According to transition-state theory on rev-vdW-DF2//r²SCAN+rVV10, the reaction Mo(C6H6)2 → C12H11Mo* + H* (by C-H scission, on the surface's metal atoms) at a full inhibitor layer of aniline (bound by aniline → C6H6N* + ½ H2; 4.5 per nm²) on TiN(100) (clean surface) (1.78 nm² slab cell, gas phase at 10 Pa) (remark: not checked against measurements; a spectator ligand has slipped on or left its metal; other bonds change too; with estimated vibrations) has a log10(k_−1/s⁻¹) for the reverse step at 250 °C of 12.5.

According to transition-state theory on rev-vdW-DF2//r²SCAN+rVV10, the reaction Ru(cymene)(chd) → C16H21Ru* + H* (by C-H scission; Ru(cymene)(chd) = (1,3-cyclohexadiene)(p-cymene)ruthenium) at a full inhibitor layer of bis(dimethylamino)dimethylsilane (bound by SiMe2(NMe2)2 → SiC6H17N2* + ½ H2; 1.9 per nm²), less one molecule per cell, on bare ruthenium(0001) (1.57 nm² slab cell, gas phase at 10 Pa) (remark: not checked against measurements; a spectator ligand has slipped on or left its metal; from a constrained structure, not a true saddle; the top may be a constrained point on the way into the layer; with estimated vibrations) has a log10(k_−1/s⁻¹) for the reverse step at 250 °C of -0.4.

At the transition-state theory on r²SCAN+rVV10 level, the reaction CF3COOH → C2OF3* + O* + H* (in which further bonds part too) on bare molybdenum(110) (1.12 nm² slab cell, gas phase at 10 Pa) (remark: this method missed its lab check on sticking probabilities; other bonds change too) shows a log10(k_−1/s⁻¹) for the reverse step at 250 °C of -19.4.

According to transition-state theory on optB88-vdW//r²SCAN+rVV10, the reaction [C2H5O]* + MoCl5 → Cl* + [C2H5O]MoCl4 at a full inhibitor layer of ethanol (bound by EtOH → C2H5O* + ½ H2; 6.7 per nm²) on bare tungsten(110) (1.48 nm² slab cell, gas phase at 10 Pa) (remark: not checked against measurements; a lower path may exist; each molecule is taken to wait as the bound ion; from a constrained structure, not a true saddle; other bonds change too; with estimated vibrations) has a log10(k_−1/s⁻¹) for the reverse step at 400 °C of 0.3.

At the transition-state theory on HSE06-D3(BJ)//r²SCAN+rVV10 level, the reaction C5H9O2* + H2 → tBuCOOH + H* at a full inhibitor layer of pivalic acid (bound by tBuCOOH + NH2* → C5H9O2* + NH3; 3.4 per nm²) on amorphous Si3N4 with 4.3 NH2 and 4.3 NH per nm² (1.16 nm² cell, gas at 10 Pa) (remark: r2SCAN+rVV10 missed its lab check on layers' densities and losses; a higher saddle may lie on the way; its edge-sharing tetrahedra may be unusually reactive; one patch of a glass that a learned potential made; the slab has a lower form) shows a log10(k_−1/s⁻¹) for the reverse step at 250 °C of -4.8 and a log10 of the probability of reaction per gas-surface collision at 250 °C of -21.7.

At the transition-state theory on ωB97M-V//r²SCAN+rVV10 level, the reaction O-H* + Hf(OtBu)4 → O-Hf(OtBu)3* + tBuOH (Hf(OtBu)4 = tetrakis(tert-butoxo)hafnium) at a full inhibitor layer of butanethiol (bound by BuSH + OH* → C4H9S* + H2O; 3.3 per nm²) on amorphous HfO₂ film surface with an areal OH density of 6.7/nm² (1.19 nm² slab cell, gas phase at 10 Pa) (remark: not checked against measurements; a surface atom is drawn up, over an unknown barrier; an unconfirmed saddle; one patch of a glass that a learned potential made; with estimated vibrations) shows a log10(k_−1/s⁻¹) for the reverse step at 250 °C of 9.0 and a log10 of the probability of reaction per gas-surface collision at 250 °C of -13.8.

According to transition-state theory on ωB97M-V//r²SCAN+rVV10, the reaction OH* + imidazole → N2C3H3* + H2O on amorphous SiO₂ film surface with an areal OH density of 4.1/nm² (1.45 nm² slab cell, gas phase at 10 Pa) (remark: r2SCAN+rVV10 missed its lab check on sticking probabilities; one patch of a glass that a learned potential made; the reference surface relaxed to a lower form; the slab has a lower form) has a log10(k_−1/s⁻¹) for the reverse step at 250 °C of 6.9 and a log10 of the probability of reaction per gas-surface collision at 250 °C of -14.2.

At the transition-state theory on ωB97M-V//r²SCAN+rVV10 level, the reaction [C2H5O]* + Mo(NtBu)2(NMe2)2 → NMe2* + [C2H5O]Mo(NtBu)2(NMe2) (Mo(NtBu)2(NMe2)2 = bis(tert-butylimido)bis(dimethylamido)molybdenum) at a full inhibitor layer of ethanol (bound by EtOH + OH* → C2H5O* + H2O; 5.4 per nm²) on amorphous Al₂O₃ film surface with an areal OH density of 7.2/nm² (1.11 nm² slab cell, gas phase at 10 Pa) (remark: not checked against measurements; from a constrained structure, not a true saddle; in the adsorbed product the ligand only bridges to the surface; one patch of a glass that a learned potential made; the constraint may raise the top; the products lie above the transition state; the slab has a lower form; with estimated vibrations) shows a log10(k_−1/s⁻¹) for the reverse step at 250 °C of 8.7.

According to transition-state theory on r²SCAN+rVV10, the reaction HfCl4 → HfCl3* + Cl* at a full inhibitor layer of butylamine (bound by BuNH2 → C4H10N* + ½ H2; 6.1 per nm²) on bare Cu(111) (1.48 nm² cell, gas at 10 Pa) (remark: not checked against measurements; a product has no bond to the surface, and might desorb; an inhibitor lifts off the surface, over an unknown barrier; from a constrained structure, not a true saddle; includes a rearrangement of the surface; the inhibitors move aside, over an unknown barrier; with estimated vibrations) has a log10(k_−1/s⁻¹) for the reverse step at 250 °C of 1.1.

At the transition-state theory on r²SCAN+rVV10 level, the reaction HfI4 → HfI3* + I* on hydroxylated monoclinic ZrO2(-111), with 4.5 bridging OH per nm² (1.33 nm² cell, gas at 10 Pa) (remark: this method missed its lab check on sticking probabilities) shows a log10(k_−1/s⁻¹) for the reverse step at 250 °C of 7.5.